First-principles data

Q: What does r²SCAN+rVV10 give for CuHgI3 (C2/m)?
A: The Hg NQCC (absolute value) is 153 MHz and the highest-frequency Hg NQR line is 88.2 MHz.

Q: What does r²SCAN give for 6H-LiBa3Ir2O9?
A: The Ir NQCC (absolute value) is 275 MHz and the highest-frequency Ir NQR line is 139 MHz.

Task: estimate the r²SCAN result for O6 Os1 Pt1 Rb1 (Imma).
Answer: Os NQCC (absolute value) 345 MHz and highest-frequency Os NQR line 184 MHz

Q: What does r²SCAN give for Cs2 Ir1 O6 Pd1 (P-3m1)?
A: The Ir NQCC (absolute value) is 48.2 MHz and the highest-frequency Ir NQR line is 24.1 MHz.

Q: What does r²SCAN give for Ba1 Ir1 Ni2 (R-3m)?
A: The Ni NQCC (absolute value) is 1.88 MHz, the highest-frequency Ni NQR line is 0.940 MHz, the Vzz at the Ir nucleus is 17.0 ×10²¹ V/m², the Ir quadrupolar asymmetry parameter ηQ is 0.00, the Ir NQCC (absolute value) is 336 MHz and the highest-frequency Ir NQR line is 168 MHz.

Q: What does r²SCAN give for Au2 In1 Sr1 Zn2 (P-3m1)?
A: The Au NQCC (absolute value) is 208 MHz and the highest-frequency Au NQR line is 104 MHz.

Q: What does r²SCAN+rVV10 give for BaCeAuSe3 (Cmcm)?
A: The Au NQCC (absolute value) is 127 MHz and the highest-frequency Au NQR line is 68.8 MHz.

Q: What does r²SCAN+rVV10 give for RbHgCl2F (P21/m)?
A: The Hg NQCC (absolute value) is 335 MHz and the highest-frequency Hg NQR line is 182 MHz.

Q: What does r²SCAN+rVV10 give for LaAuBi (R-3m)?
A: The Au NQCC (absolute value) is 28.4 MHz and the highest-frequency Au NQR line is 14.2 MHz.

Q: What does r²SCAN+rVV10 give for Ba1 Ni1 Rh1 Sr1 (R3m)?
A: The Sr NQCC (absolute value) is 0.605 MHz, the highest-frequency Sr NQR line is 0.101 MHz, the Vzz at the Ni nucleus is -4.91 ×10²¹ V/m², the Ni quadrupolar asymmetry parameter ηQ is 0.00, the Ni NQCC (absolute value) is 19.2 MHz and the highest-frequency Ni NQR line is 9.61 MHz.

Task: estimate the r²SCAN result for Au1 La2 O4 (Cmce).
Answer: Au NQCC (absolute value) 421 MHz and highest-frequency Au NQR line 210 MHz

Q: What does r²SCAN give for Au4 Sr1 (I4/mmm)?
A: The Au NQCC (absolute value) is 241 MHz and the highest-frequency Au NQR line is 121 MHz.

Task: estimate the r²SCAN result for Mg2AuGe (P4/mmm).
Answer: Au NQCC (absolute value) 112 MHz and highest-frequency Au NQR line 56.2 MHz

Task: estimate the r²SCAN result for Al3 Au1 Ni1 Pt1 Zr3 (P-6).
Answer: Au NQCC (absolute value) 102 MHz and highest-frequency Au NQR line 51.0 MHz

Task: estimate the r²SCAN+rVV10 result for Au2 Cs3 K1 Sb2 (Pm).
Answer: Au NQCC (absolute value) 682 MHz and highest-frequency Au NQR line 342 MHz

Task: estimate the r²SCAN result for Cs1 Ir1 Os1 P2 (I-4m2).
Answer: Os NQCC (absolute value) 370 MHz, highest-frequency Os NQR line 185 MHz, Vzz at the Ir nucleus 24.3 ×10²¹ V/m², Ir quadrupolar asymmetry parameter ηQ 0.00, Ir NQCC (absolute value) 480 MHz and highest-frequency Ir NQR line 240 MHz

Task: estimate the r²SCAN result for Ir2 Ta1 Ti3 (P4/mmm).
Answer: Ir NQCC (absolute value) 374 MHz and highest-frequency Ir NQR line 187 MHz

Task: estimate the r²SCAN result for In8 Ir4 Sr1 (I4/mmm).
Answer: Ir NQCC (absolute value) 215 MHz and highest-frequency Ir NQR line 108 MHz

Q: What does r²SCAN+rVV10 give for Hg2 Rb2 S1 Te2 (C2/m)?
A: The Hg NQCC (absolute value) is 201 MHz and the highest-frequency Hg NQR line is 101 MHz.

Q: What does r²SCAN give for Ga1 Ir2 Li6 (R-3m)?
A: The Ir NQCC (absolute value) is 141 MHz and the highest-frequency Ir NQR line is 70.7 MHz.

Q: What does r²SCAN give for Al1 Ca2 Ir2 (Immm)?
A: The Ir NQCC (absolute value) is 682 MHz and the highest-frequency Ir NQR line is 345 MHz.

Task: estimate the r²SCAN result for CuAu2Zn (P4/mmm).
Answer: Au NQCC (absolute value) 121 MHz, highest-frequency Au NQR line 64.2 MHz, Vzz at the Zn nucleus 0.06 ×10²¹ V/m², Zn NQCC (absolute value) 0.187 MHz and highest-frequency Zn NQR line 0.056 MHz

Task: estimate the r²SCAN result for SrPdIrO6 (P-31c).
Answer: Ir NQCC (absolute value) 197 MHz and highest-frequency Ir NQR line 98.4 MHz

Task: estimate the r²SCAN result for Au1 C1 K1 O3 (Ibca).
Answer: Au NQCC (absolute value) 278 MHz, highest-frequency Au NQR line 143 MHz and Vzz at the C nucleus 2.96 ×10²¹ V/m²